We ran rev-vdW-DF2 on the reaction Ir(C2H4)2(acac)* → Ir(C2H4)(acac)* + C2H4* on Ir(211) (acac: acetylacetonate) (remark: it probably has a faster way to split; DFT didn't follow the whole path) and found that its Ir-C distance in the transition state (breaking bond) is 2.11 Å, its magnitude of the transition state's imaginary frequency (rigid slab) is 232 cm-1, its net Bader charge on the adsorbate in the transition state is 0.00 e and its zero-point correction to the forward barrier is 0.01 eV.